First-principles data

We ran r2SCAN ΔSCF on r2SCAN+rVV10 geometries on a surface Ir atom (bonded to 9 Ir, and to Cl of the adsorbate; 1.2 Å below the adsorbate-free surface's top heavy atom) beside reacted AlMeCl2 (split into AlCl2 (on Ir and O) and CH3 (on O)) on (2×2) phase of fcc-site O on Ir(111) at 1/4 ML coverage (coverage 0.98 per nm²) (remark: its lab check passed, but had no case like this; other products may be lower) and found that its Ir 4f7/2 BE (vs. E_F, one-point calibration to experiment) is 60.44 eV, its Ir 4f7/2 relative binding energy (substrate line set to zero) is -0.37 eV, its Ir 4f7/2 XPS shift due to initial-state effects, measured from the substrate's own peak is -0.41 eV and its final-state contribution to the Ir 4f7/2 core-level shift relative to the substrate peak is 0.04 eV.

When Sr2TiO4:Sn (Ruddlesden-Popper structure, 1 Sn in place of Ti per 4 f.u.) (stress-free, space group P4/m) is calculated with r2SCAN+rVV10 (remark: not checked against measurements), the calculated bandgap energy is 2.41 eV.

We ran PBEsol on the band of the O-H stretch of OH bonded to two Al (one mode per cell) at the reacting site after the step O-H* + O-MoF5* → (O)2MoF4* + HF (earlier: MoF6 binds at O-H and loses F as HF) on OH-terminated α-Al2O3(0001) with 15.3 bridging OH nm⁻² (1.4 nm² cell) (remark: such values missed their lab check in r2SCAN+rVV10; the product may have lower forms) and found that its ω_harm is 3714 cm-1.

When a Ce-for-Zn substitution (Ce_Zn) in wurtzite ZnO is calculated with DD-RSH-CAM, the distance between Ce and its nearest neighbor O in the +2 charge state is 2.07 Å, the off-center distance of the Ce dopant, charge state +2 is 0.10 Å, the distance between Ce and its nearest neighbor O in the +1 charge state is 2.19 Å and the off-center distance of the Ce dopant, charge state +1 is 0.04 Å.

When the second intermediate in the aqueous cleavage of the Si-O bond of Si(OH)2F-OSiH3 (a cluster model of SiO2) by water (helped by HF) (3 further explicit waters, etchant at 1 mol/L, associative path; at this point: adduct) is calculated with ωB97M-V/SMD//B3LYP-D4, the Si-O Wiberg bond order (bond to the leaving group) is 0.41, the IAO charge on the central Si atom is 1.93 e and the IAO atomic charge on the departing O atom is -0.86 e.

We ran LAK on r2SCAN geometries on an O atom (bonded to 2 Ga and 1 Zn at 1.84 to 2.00 Å) in amorphous In-Ga-Zn oxide (In:Ga:Zn = 1:3:2) (defect-free, quenched sample 3) (remark: such values missed their lab check; a learned potential made the glass) and found that its ¹⁷O quadrupolar coupling constant C_Q is 4.21 MHz.

When the band of the antisymmetric Si-N stretch of NH bonded to two Si (one mode per cell) at the reacting site before the step N-H* + Hf(NEtMe)4 → N-Hf(NEtMe)3* + HNEtMe on β-Si3N4(0001) with 6.0 NH2 and 6.0 NH per nm² (1.5 nm² cell) is calculated with PBEsol (remark: not checked against measurements; less sure, as it couples to atoms that were held; rough, from few k-points), the IR intensity per cell summed over both in-plane directions is 510 km/mol.

We ran PBE0-D3(BJ) on gaseous As(NEt2)3 and found that its magnitude of the dipole moment is 0.50 D, its HOMO level is -5.53 eV, its calculated HOMO/LUMO gap, ΔE_H-L is 5.31 eV, its ZPVE is 1098.5 kJ mol⁻¹, its molar entropy under standard conditions of pressure, 298 K is 643 J/(mol K) and its harmonic wavenumber of the most intense infrared absorption is 3122 cm-1.

We ran HSE06 on r2SCAN geometries on a Zn atom (with a share of the trapped electrons; neighbours O at 1.97, 1.97 and 2.03 Å; nearest metal In at 2.56 Å; 4.59 Å from the defect) at interstitial H (charge -1; as a hydroxyl; nearest metals Zn at 2.7 Å, In at 2.8 Å, In at 2.8 Å, In at 2.8 Å and Zn at 2.9 Å) in amorphous In-Ga-Zn oxide (In:Ga:Zn = 5:1:3) (remark: such values missed their lab check; a learned potential made the glass; it may ionize in a larger cell; metals trap two of the electrons, and in HSE06 such forms are almost never as stable as charge +1; includes a lasting rearrangement of the glass) and found that its ⁶⁷Zn quadrupolar coupling constant C_Q is 18.6 MHz and its asymmetry η_Q of the quadrupole coupling tensor is 0.08.

When the etch step Cl2(g) → 2 Cl (each on 1 Al) (Cl2 breaking its Cl-Cl bond) on bare Al(111) (1.10 nm² cell) is calculated with r2SCAN+rVV10 (remark: not checked against measurements; no saddle was found), the E_a from the initial state of the path is 0.00 eV.

When NH2O⁻-induced splitting of Si(OSiH3)(OH)2-OSiH3 (SiO2 model cluster) at its Si–O bond under aqueous conditions (3 further explicit waters, etchant at 1 mol/L, associative path) is calculated with PBE0-D3(BJ)/SMD//B3LYP-D4 (remark: this method missed its lab check), the free energy of activation ΔG_act (25 °C, max. rise from reactants or any prior minimum) is 66.2 kJ mol⁻¹ and the log10 of the reaction rate per bond in 1/s from the Eyring equation at 25 °C with 1 M etchant is 1.2.

We ran rev-vdW-DF2//r2SCAN+rVV10 on HfBr4 adsorbed on diamond(100)-(2×1), with one H on each dimer atom (coverage 0.99 per nm², intact) (remark: not checked against measurements) and found that its adsorption energy E_ads (negative = exothermic) is -0.38 eV.

We ran r2SCAN+rVV10 on wurtzite GaN with Zn on 16.7% of the cation sites and Nb on 8.33% of the cation sites (stress-free, one quasi-random Ga36Zn8Nb4N48 cell, uniform polarization reversal through the layered hexagonal structure) and found that its transition-state volume per cation is 22.64 Å³, its lattice parameter ratio c/a of the transition-state structure is 1.398 and its calculated bandgap energy (at the transition state) is 1.20 eV.

We ran B2GP-PLYP-D3(BJ)//ωB97X-D3(BJ) on the gas-phase dissociative electron attachment e⁻ + BaH2 → BaH + H⁻ (remark: not checked against measurements) and found that its thermochemical onset at 0 K is 1.76 eV.

We ran rev-vdW-DF2 on H loss from CH3C(CH)N* to give CH2C(CH)N* and H* on the Si-terminated (10-11) facet of hexagonal-phase MoSi2 (remark: not checked against measurements) and found that its reaction energy relative to isolated adsorbed species, without coadsorbate interactions is 0.16 eV.

When gaseous In(hmds) (name: (bis(trimethylsilyl)amido)indium) is calculated with ωB97M-V//ωB97X-D3(BJ) (remark: not checked against measurements), the IE_v is 8.14 eV, the adiabatic ionization energy is 7.63 eV, the VEA is 0.09 eV, the AEA is 0.33 eV and the vertical detachment energy of the anion is 0.48 eV.